Simulation summary

According to r2SCAN, ordered In0.125Al0.875N (Cm) has a temperature coefficient of the band gap at 300 K of -0.49 meV/K, a zero-point motion correction to the bandgap of -390 meV, an E_g(300 K) − E_g(static lattice) of -456 meV, a change in band gap from 0 to 300 K of -66 meV and a directionally averaged high-frequency permittivity of 4.50.
According to r2SCAN+rVV10, AgIn3As2S2 (P-4m2) (for T = 300 K) has a cubic force at classical thermal amplitudes (% of harmonic) of 21, a percentage share of four-phonon interactions in the scattering of heat-conducting phonons of 35 and a percentage contribution of tunneling to thermal conductivity of 5.